HfV2O6 (space group C2/m)
functional: r²SCAN+U
electron mass (along b): 1.5 m_e
electron mass (along a): 14 m_e

Sc3MoO7 (space group C2221)
functional: r²SCAN+U
electron mass (along c): 0.91 m_e
electron mass (along b): 1.5 m_e
electron mass (along a): 1.8 m_e

CaAl2SiO6 (space group P2/c)
functional: r2SCAN
electron mass (at 11° from [101]): 0.42 m_e
electron mass (along b): 0.47 m_e
electron mass (at 23° from [10−1]): 0.49 m_e

Na2PuSbTe4 (space group P2/m)
functional: r²SCAN+rVV10
electron mass (along b): 3.6 m_e